| Formula | Symmetry | Method | Result |
|---|---|---|---|
| NbRuPd₂ | Pmma, #51 | r²SCAN | plasma frequency 4.28 eV; rms Fermi velocity 4.13 ×10⁵ m/s; resistivity times mean free path 12.6 ×10⁻¹⁶ Ω m²; lowest plasma frequency 3.24 eV; highest plasma frequency 4.80 eV; resistivity times mean free path along best axis 9.58 ×10⁻¹⁶ Ω m² |
| Ra2PuN3 | Cmcm | r²SCAN | formation energy -0.9 eV per atom |
| TlMnP₃O₉ | Pnma, #62 | r2SCAN+U | field gradient Vzz (Tl) -5.47 ×10²¹ V/m²; field gradient's asymmetry (Tl) 0.38; field gradient Vzz (Mn) 0.43 ×10²¹ V/m²; field gradient's asymmetry (Mn) 0.76; quadrupole coupling size (Mn) 3.40 MHz; highest NQR line (Mn) 0.936 MHz |
| BaInBi | Pnma | r2SCAN+rVV10 | energy above hull 115 meV/atom; cohesive energy 3.17 eV/atom; density 6.80 g/cm³; formation energy with spin-orbit coupling -0.688 eV/atom |